DFT results

With DFT-r2SCAN, we obtain for orthorhombic Sc2CaSrO5 [Cmcm, #63] a density of 4.24 g/cm³, an energy above competing phases of 35 meV/atom and a cohesive energy of 6.42 eV/atom.